Computed values

1. PdPtW (Imm2), neutral palladium-site vacancy, biaxial ε∥ = -1.2%, (001) plane in the ordered lattice's basis, cell size 27 atoms, μi at pure-element values: DFT-PBEsol formation energy 2.33 eV
2. C3GeSi3Sn (Cm), neutral silicon on the germanium site, 32-atom supercell, referenced to the pure elements: DFT-PBEsol formation energy -0.13 eV